With r²SCAN, we obtain for CaAg₃Pd₄O₁₂ [Im-3, No. 204] a shear modulus μ of 55.4 GPa, a tensile modulus of 152 GPa, a ν of 0.37, a mass per unit volume of 7.26 g/cm3, a bulk modulus B of 195 GPa and a universal anisotropy index A^U of 0.12.

With r²SCAN, we obtain for zirconium nitride (ZrN) [P6₃/mmc, No. 194] a shear modulus μ of 155 GPa, a tensile modulus of 388 GPa, a ν of 0.25, a mass per unit volume of 7.25 g/cm3, a bulk modulus B of 259 GPa and a universal anisotropy index A^U of 0.30. In the lab, ZrN (Fm-3m) shows a Poisson's ratio of 0.25, a density of 7.32 g/cm³ (theoretical density) and a bulk modulus of 248 GPa. In the lab, ZrN (NaCl type, Fm-3m) shows a shear modulus of 159 GPa. In the lab, ZrN (fcc, Fm-3m) shows a Young's modulus of 510 GPa.

With r²SCAN, we obtain for HfPd₉Cu₂ [P4/mmm, No. 123] a shear modulus μ of 56.5 GPa, a tensile modulus of 153 GPa, a ν of 0.36, a mass per unit volume of 11.8 g/cm3, a bulk modulus B of 179 GPa and a universal anisotropy index A^U of 1.4.

With r²SCAN, we obtain for Mg₃IrIn₃Ge₂ [P-62m, No. 189] a shear modulus μ of 24.4 GPa, a tensile modulus of 65.7 GPa, a ν of 0.35, a mass per unit volume of 6.82 g/cm3, a bulk modulus B of 71.4 GPa and a universal anisotropy index A^U of 0.18.

With r²SCAN+rVV10, we obtain for AuSbSe [Cm, No. 8] a shear modulus μ of 20.4 GPa, a tensile modulus of 52.2 GPa, a ν of 0.28, a mass per unit volume of 9.03 g/cm3, a bulk modulus B of 29.0 GPa and a universal anisotropy index A^U of 5.8.

With r²SCAN, we obtain for V₂Pd₉Sb [P4/mmm, No. 123] a shear modulus μ of 70.3 GPa, a tensile modulus of 186 GPa, a ν of 0.32, a mass per unit volume of 10.8 g/cm3, a bulk modulus B of 172 GPa and a universal anisotropy index A^U of 0.34.

Calculations on Ti₈Ge₂C₃N₃ [P-3m1, No. 164] with r²SCAN yield a shear modulus μ of 149 GPa, a tensile modulus of 362 GPa, a ν of 0.22, a mass per unit volume of 5.52 g/cm3, a bulk modulus B of 214 GPa and a universal anisotropy index A^U of 0.01.

With r²SCAN, we obtain for Sr₂Ag₂Zn₁₅ [R-3m, No. 166] a shear modulus μ of 39.3 GPa, a tensile modulus of 100 GPa, a ν of 0.27, a mass per unit volume of 7.11 g/cm3, a bulk modulus B of 73.5 GPa and a universal anisotropy index A^U of 0.12.

Calculations on Sr₂InO₃F [P4/nmm, No. 129] with r²SCAN yield a shear modulus μ of 35.7 GPa, a tensile modulus of 95.9 GPa, a ν of 0.34, a mass per unit volume of 5.38 g/cm3, a bulk modulus B of 101 GPa and a universal anisotropy index A^U of 0.36.

With r²SCAN+rVV10, we obtain for NbAsSe5 [P21/m] a shear modulus μ of 20.9 GPa, a tensile modulus of 51.9 GPa, a ν of 0.24, a mass per unit volume of 5.83 g/cm3, a bulk modulus B of 31.5 GPa and a universal anisotropy index A^U of 1.2.

With r²SCAN, we obtain for Y₂PdSi₂ [C2/m, No. 12] a shear modulus μ of 62.7 GPa, a tensile modulus of 157 GPa, a ν of 0.25, a mass per unit volume of 5.66 g/cm3, a bulk modulus B of 105 GPa and a universal anisotropy index A^U of 0.17.

With r²SCAN, we obtain for Ca₂NiRhGa [Imm2, No. 44] a shear modulus μ of 32.9 GPa, a tensile modulus of 85.8 GPa, a ν of 0.30, a mass per unit volume of 5.25 g/cm3, a bulk modulus B of 71.4 GPa and a universal anisotropy index A^U of 0.37.